Task: estimate the r2SCAN result for alpha-Bi(SeO3)Cl.
Answer: hole mass (along b) 7.0 m_e, hole mass (along c) 8.1 m_e and hole mass (along a) 15 m_e

Task: estimate the HSE06 result for LiCdWF8 (I-4).
Answer: calculated band gap 3.20 eV